{"formula": "chalcopyrite copper aluminium disulphide", "case": "substitutional Fe impurity at the Cu site, 1 out of 8", "xc": "r²SCAN", "total magnetic moment per cell [μB]": 2.999, "maximum atom-resolved spin moment [μB]": 2.692}
{"formula": "3R beta-CuCNS", "case": "substitutional Ti impurity at the Cu site, 1 out of 16", "xc": "r2SCAN+D3(BJ)-ATM", "total magnetic moment per cell [μB]": 3, "maximum atom-resolved spin moment [μB]": 1.415}
{"formula": "Ba3SrFe2O9", "sg": "P-3m1", "case": "neutral Fe vacancy, 45-atom cell", "xc": "MS-B86bl", "remark": "not the ground state", "total magnetic moment per cell [μB]": 20, "maximum atom-resolved spin moment [μB]": 2.324}
{"formula": "MnB2TiO6", "sg": "R-3", "case": "Al substituting for B, 25% Al", "xc": "r²SCAN", "total magnetic moment per cell [μB]": 10, "maximum atom-resolved spin moment [μB]": 4.380}
{"formula": "monoclinic InAl5Sb6", "sg": "Pm, no. 6", "case": "neutral Sb-site vacancy (site 6 of 6), simulation box of 48 atoms", "xc": "HLE17", "total magnetic moment per cell [μB]": 0.996, "maximum atom-resolved spin moment [μB]": 0.127}
{"formula": "monoclinic SrMnF5", "sg": "C2/c, no. 15", "case": "substitutional Cd impurity at the Mn site, 1 out of 4", "xc": "r²SCAN", "remark": "not the ground state", "total magnetic moment per cell [μB]": 11, "maximum atom-resolved spin moment [μB]": 3.156}
{"formula": "rhombohedral ordered Sc0.25In0.5Al0.25N", "sg": "R3m, no. 160", "case": "substitutional Zn impurity at the Al site, 1 out of 4", "xc": "r²SCAN", "total magnetic moment per cell [μB]": 1, "maximum atom-resolved spin moment [μB]": 0.169}
{"formula": "wolframite-type nickel(II) molybdate", "sg": "P2/c, no. 13", "case": "substitutional Lu impurity at the Mo site, 1 out of 8", "xc": "r2SCAN+rVV10", "remark": "not the ground state", "total magnetic moment per cell [μB]": 13, "maximum atom-resolved spin moment [μB]": 1.604}
{"formula": "W3Se2Te4", "sg": "P-6m2", "case": "neutral W vacancy (next to 6 Se), 36-atom cell", "xc": "rVV10", "remark": "doubtful: the moment doesn't fit the electron count, so bands are partly filled on this k-mesh", "total magnetic moment per cell [μB]": 1.236, "maximum atom-resolved spin moment [μB]": 0.223}
{"formula": "cubic BeZn3Se4", "sg": "P-43m, no. 215", "case": "substitutional Ga impurity at the Zn site, 1 out of 12", "xc": "GGA-PBEsol", "total magnetic moment per cell [μB]": 0.913, "maximum atom-resolved spin moment [μB]": 0.216}
{"formula": "natrochalcite-type NaH3Co2Mo2O10", "case": "substitutional Ga impurity at the Co site, 1 out of 4", "xc": "r2SCAN+rVV10", "total magnetic moment per cell [μB]": 8, "maximum atom-resolved spin moment [μB]": 2.579}
{"formula": "trigonal ordered Hf0.6Zr0.4S1.8Se0.2", "sg": "P3m1, no. 156", "case": "substitutional P impurity at the S site (site 7 of 9), 1 out of 27", "xc": "r2SCAN+D3(BJ)", "total magnetic moment per cell [μB]": 1, "maximum atom-resolved spin moment [μB]": 0.383}